Calculated properties

crystal & symmetry & case & functional & result \\
\hline
wurtzite GaAs & P6$_3$mc & +3% biaxial strain in the (0001) plane & PBE & strain energy E$_s$ 17.60 meV/atom; mean in-plane normal stress in the tension-positive convention 3.842 GPa \\
Rb2SnF6 & P-3 & +3.6% shear strain between [0001] and [1-100] & LDA & strain energy E$_s$ 1.362 meV/atom; shearing stress (τ) 0.756 GPa \\